Calculated properties

Calculations on V5Cr4Pd [No. 123] with DFT (r2SCAN) yield a mean net atomic charge of V from Bader analysis of 0.55 e, a mean net atomic charge of Cr from Bader analysis of -0.42 e and a mean net atomic charge of Pd from Bader analysis of -1.08 e.
Calculations on SrZn6Ga4 [No. 187] with DFT (r2SCAN) yield a mean net atomic charge of Sr from Bader analysis of 1.37 e, a mean net atomic charge of Zn from Bader analysis of 0.01 e and a mean net atomic charge of Ga from Bader analysis of -0.36 e.
With r2SCAN+rVV10, we obtain for SrHgGeSe4 [No. 40] a mean net atomic charge of Sr from Bader analysis of 1.55 e, a mean net atomic charge of Hg from Bader analysis of 0.45 e, a mean net atomic charge of Ge from Bader analysis of 1.04 e and a mean net atomic charge of Se from Bader analysis of -0.76 e.
With DFT (r2SCAN), we obtain for Sc3Mg3Pd2Au [P-62m] a mean net atomic charge of Sc from Bader analysis of 1.53 e, a mean net atomic charge of Mg from Bader analysis of 1.44 e, a mean net atomic charge of Pd from Bader analysis of -2.83 e and a mean net atomic charge of Au from Bader analysis of -3.27 e.
Calculations on Pd2AuAl2 [No. 36] with DFT (r2SCAN) yield a mean net atomic charge of Pd from Bader analysis of -1.18 e, a mean net atomic charge of Au from Bader analysis of -1.39 e and a mean net atomic charge of Al from Bader analysis of 1.87 e.
With DFT (r2SCAN), we obtain for Sc2MgPt4In [No. 123] a mean net atomic charge of Sc from Bader analysis of 1.70 e, a mean net atomic charge of Mg from Bader analysis of 1.62 e, a mean net atomic charge of Pt from Bader analysis of -1.43 e and a mean net atomic charge of In from Bader analysis of 0.72 e.
Calculations on MoRh4Pt3 [No. 139] with DFT (r2SCAN) yield a mean net atomic charge of Mo from Bader analysis of 1.17 e, a mean net atomic charge of Rh from Bader analysis of -0.02 e and a mean net atomic charge of Pt from Bader analysis of -0.36 e.
With DFT (r2SCAN), we obtain for Pd7Zn3 [No. 12] a mean net atomic charge of Pd from Bader analysis of -0.23 e and a mean net atomic charge of Zn from Bader analysis of 0.54 e.